Compound & Method & Remark & ΔE$_{seg}$ (reference: same defect in bulk CuAl$_2$, negative = segregation favored) [eV] \\
\hline
diffusion of the pair of substitutional Sn and a vacancy on Cu sites along the (211) twin boundary in θ-CuAl2 & r2SCAN & not checked against measurements; the defect's lowest form includes an antisite, and might come apart & -0.65 \\